Computed values

| formula | space group | system | functional | K<sub>0</sub> [GPa] |
|---|---|---|---|---|
| CdLi<sub>2</sub>Se<sub>2</sub>SiTe<sub>2</sub> | Fmm2 | - | PBEsol | 33 |
| BaCuSn<sub>2</sub> intermetallic | Cmcm | - | r2SCAN | 51 |
| W2GeSn3 | Cm | - | PET-OMAD-S (machine-learned potential) | 148 |
| cesium zinc indium chloride CsZnInCl<sub>6</sub> | P312 | - | optPBE-vdW | 20 |
| TiOF2 | Cmmm | on the lattice of NbOF2 | r2SCAN | 76 |
| NiPd<sub>3</sub> intermetallic | P4/nmm | - | EAM (force field) | 174 |
| lutetium zirconium silicide LuZrSi<sub>2</sub> | Amm2 | - | r2SCAN | 122 |
| TiPdNiGa | F-43m | - | PET-OMat-S (machine-learned potential) | 156 |